When trigonal W4Se5Te3 (P3m1, trigonal) (uniaxial strain ε = -0.5% along [1-100]) is calculated with HSE06, the theoretical bandgap energy is 1.1 eV.